Compound; Symmetry; System; Theory; Remark; Result
AgHS; No. 39; free-standing 2D crystal, 1 monolayer; HSE06+D3; -; electron affinity 2.90 eV
strontium chromium niobium oxide Sr2CrNbO6; No. 12; N dopant on an O site (5-fold site), substitution level 1/18; PBEsol; not the ground state; substitution energy 3.71 eV
Mg2NH; No. 227; -; optB88-vdW; doubtful: it includes the strain energy of another functional's geometry; energy of formation -0.80 eV per atom
Y8Si3Te3Se; No. 166; neutral Se self-interstitial, 30-site supercell; SG4; -; density of states within about 0.4 eV of the Fermi level 0.350 states/eV per atom